Simulation summary

1. Hf4SnSe8Te2 (P3m1), As substituting for Te (site 1 of 2), 1 in 6: HSE06+D3(BJ) electronic density of states near the Fermi level (within about 0.4 eV) 0.081 states/eV per atom